Computed values

When VZnCd2Pb3 (C2/m) is calculated with SevenNet-l3i5 (machine-learned potential) (remark: not the ground state), the lowest optical phonon at the zone centre (negative if imaginary) is -30.39 cm⁻¹.
We ran MACE-MPA-0 (machine-learned potential) on CoCu2AuIn2 (P-4m2) and found that its lowest optical phonon at the zone centre (negative if imaginary) is 61.98 cm⁻¹.
We ran SevenNet-l3i5 (machine-learned potential) on CoNi2Ge (P4/mmm) and found that its lowest optical phonon at the zone centre (negative if imaginary) is 125.9 cm⁻¹.
When Mo4Cr3WMn4Si4 (P-43m) is calculated with SevenNet-l3i5 (machine-learned potential), the lowest optical phonon at the zone centre (negative if imaginary) is 54.05 cm⁻¹.
When SrY2F8 (P4/mmm) is calculated with SevenNet-l3i5 (machine-learned potential), the lowest optical phonon at the zone centre (negative if imaginary) is 69.30 cm⁻¹.
We ran PBEsol on Mg3LaZr2 (P4/mmm) and found that its lowest optical phonon at the zone centre (negative if imaginary) is 65.83 cm⁻¹.
When Hg3SeTe2 (I-4m2) is calculated with PBEsol, the lowest optical phonon at the zone centre (negative if imaginary) is 17.81 cm⁻¹.
We ran PET-OMat-S (machine-learned potential) on ordered Mn2HgS2.5Se0.5 (P3m1) and found that its lowest optical phonon at the zone centre (negative if imaginary) is 16.88 cm⁻¹.
When Ti2ScN (P6_3/mmc) is calculated with MACE-MPA-0 (machine-learned potential), the lowest optical phonon at the zone centre (negative if imaginary) is 43.93 cm⁻¹.
When Ca3Ag2In (P4/mmm) is calculated with HISS, the lowest optical phonon at the zone centre (negative if imaginary) is 57.68 cm⁻¹.
When BaSi2 (P4332) (+0.75% biaxial strain in the (001) plane) is calculated with PBEsol, the lowest optical phonon at the zone centre (negative if imaginary) is 54.89 cm⁻¹.
We ran r²SCAN+D3(BJ) on C13H9NSe (P2_12_12_1) (pressurized to 1 GPa) and found that its lowest optical phonon at the zone centre (negative if imaginary) is 23.53 cm⁻¹.
We ran SevenNet-0 (machine-learned potential) on VCrPt14 (Imm2) and found that its lowest optical phonon at the zone centre (negative if imaginary) is 33.52 cm⁻¹.
We ran PET-MAD-S 1.6 (machine-learned potential) on Nb4Ag3 (P6/mmm) and found that its lowest optical phonon at the zone centre (negative if imaginary) is 38.15 cm⁻¹.
We ran r²SCAN on Ag2Hg2TiS4 (I-42m) and found that its lowest optical phonon at the zone centre (negative if imaginary) is -58.64 cm⁻¹.
When Hf3Zr2NbN6 (P3m1) is calculated with PET-OMAD-S (machine-learned potential), the lowest optical phonon at the zone centre (negative if imaginary) is 63.44 cm⁻¹.
When LiZrNO (Pmmn) is calculated with PBEsol, the lowest optical phonon at the zone centre (negative if imaginary) is 124.8 cm⁻¹.
When scheelite-type potassium tetraoxotechnetate(VII) (I4_1/a) (-0.8% (001) biaxial strain) is calculated with PBEsol, the lowest optical phonon at the zone centre (negative if imaginary) is 63.02 cm⁻¹, the mean electronic relative permittivity is 2.840, the long-wavelength refractive index (mean over directions) is 1.685 and the birefringence (extraordinary less ordinary index) is 0.048.
We ran PBEsol on Hf4Mn2Fe3Co3 (R-3m) and found that its lowest optical phonon at the zone centre (negative if imaginary) is 71.61 cm⁻¹.
When BaYMn4P4 (P4/mmm) is calculated with PBEsol, the lowest optical phonon at the zone centre (negative if imaginary) is 84.26 cm⁻¹.
We ran PET-OMat-S (machine-learned potential) on Ce2Cu2Cd (Immm) and found that its lowest optical phonon at the zone centre (negative if imaginary) is 73.04 cm⁻¹.
When TiNi2Al5 (I4/mmm) is calculated with SG4, the lowest optical phonon at the zone centre (negative if imaginary) is 174.7 cm⁻¹.
When Cu3AgZn2Si2S8 (C2) is calculated with PET-OMAD-S (machine-learned potential), the lowest optical phonon at the zone centre (negative if imaginary) is 47.92 cm⁻¹.
When Sn3ZnS4 (Pm-3m) is calculated with PET-OMat-S (machine-learned potential), the lowest optical phonon at the zone centre (negative if imaginary) is -106.8 cm⁻¹.